First-principles data

We ran r2SCAN+SOC on the tetragonal Mo5V4Ta (101) surface [P4/mmm] (slab thickness = 9.0 Å) and found that its calculated electronic band gap is 0.00 eV.

We ran r2SCAN+rVV10 on a 2D form of trigonal Bi2Pb2S5 [P-3m1] (2L) and found that its calculated direct band gap is 1.084 eV.

When a 2D form of monoclinic Bi5SbS4Te5 [Cm] (1L) is calculated with LDA, the ionisation energy is 5.89 eV.

When Hf5ZrS3 [R3] is calculated with PET-MAD-S 1.6 (machine-learned potential), the volume is 19.5 Å³ per atom.

We ran SevenNet-0 (machine-learned potential) on a neutral silicon vacancy defect in tetragonal ordered Ge0.5Si2Sn0.5C2 [I-4] (40-atom supercell, referenced to the pure elements) and found that its defect formation energy is 1.44 eV.

When a neutral gallium antisite on the scandium site in tetragonal Ga9Hf2Sc [P4/mmm] (48-atom supercell, referenced to the pure elements) is calculated with r2SCAN+D3(BJ)-ATM, the defect formation energy is 3.53 eV.

We ran GGA-PBEsol on Fe2Nb2O7 [C2/m] and found that its E_form is -1.98 eV atom⁻¹.

We ran GGA-PBEsol on a slab model of the (11-20) surface of HfTe (around 7 angstroms thick, outermost tellurium swapped out for sulfur) and found that its DOS within ~0.2 eV of EF is 0.518 states/eV per atom.

We ran HSE on the orthorhombic ordered Rb0.5Li0.5Br (001) surface [Immm] (slab thickness = 7.7 Å) and found that its calculated electronic band gap is 4.93 eV.

We ran GGA-PBEsol on monoclinic AgLa3O6 [P2/m] (remark: without LO-TO splitting) and found that its highest phonon wavenumber at q = 0 (without LO–TO splitting) is 603 1/cm.

When Tl2SnTe5 [Fmmm] is calculated with HSE, the calculated largest spacing between adjacent energy levels near the Fermi level is 0.447 eV and the calculated electronic gap between occupied and empty levels is 0.447 eV. In experiments on Tl2SnTe5 (phase not stated), the band gap is 0.25 eV (Seebeck curve shape).

When a neutral cesium vacancy defect in tetragonal PbAgCs2Cl6 [I4/mmm] (simulation box of 40 atoms) is calculated with GGA-PBEsol, the DOS within ~0.4 eV of EF is 0.185 states/eV per atom.

When selenium at the tellurium position (next to 3 Hf) in a sheet of ordered Hf0.75Ti0.25Te2 (1 in every 24 substituted) is calculated with r²SCAN, the lattice parameter a is 7.893 Å, the thickness d from the bottommost to the topmost atom is 3.531 Å, the average distance from the dopant site to its 3 nearest neighbors is 2.662 Å and the relative change in area per atom is -0.541 %.

When ZnMoN2 [P63mc] is calculated with GGA-PBEsol, the DOS within ~0.4 eV of EF is 0.054 states/eV per atom.

When HfTi2Al4 [I4/mmm] is calculated with HSE (remark: doubtful: it includes the strain energy of another functional's geometry), the E_form is -0.44 eV atom⁻¹.

When monoclinic Ni5MgAs2 [C2/m] is calculated with HSE, the calculated electronic band gap is 0.00 eV.

When the (100) surface of Fe3Ni2 [Pmna] (8.0 Å film) is calculated with r²SCAN (remark: doubtful: it includes the strain energy of another functional's geometry), the surface energy γ is 2.30 J/m².

We ran GGA-PBEsol on a neutral niobium antisite on the titanium site in trigonal Ti2NbBa3O9 [P-3m1] (simulation box of 30 atoms) and found that its DOS within ~0.4 eV of EF is 0.212 states/eV per atom.

We ran r²SCAN on trigonal RhBaSbO6 [P312] and found that its largest local magnetic moment (spin contribution) is 0.998 μB.

When rhombohedral ordered In0.75Al0.25As [R-3m] is calculated with MVS, the DOS within ~0.4 eV of EF is 0.386 states/eV per atom.

When the tetragonal titanium orthosilicate (100) surface [P-42_1m] (slab thickness = 4.4 Å) is calculated with r2SCAN+D3(BJ)-ATM, the ionisation energy is 8.36 eV.

When hexagonal ZrScSi [P-62m] is calculated with GGA-PBEsol, the DOS within ~0.4 eV of EF is 1.072 states/eV per atom.

We ran HSE12s on a neutral Cu interstitial in SrPtH4 [Immm] (36-atom cell) (remark: doubtful) and found that its net spin magnetization integrated over the cell is 0.000 μB and its largest local magnetic moment (spin contribution) is 0.000 μB.

When CoCr2Se4 [C2/m] is calculated with HISS, the net magnetization is 1.00 μB/atom.